Simulation summary

Mn8Ca5Sr3O24 [Pmc21] by r2SCAN meta-GGA -> weak magnetisation μ0M 12.9 mT
TcMnF6 [P2/c] by r2SCAN meta-GGA -> weak magnetisation μ0M 38.9 mT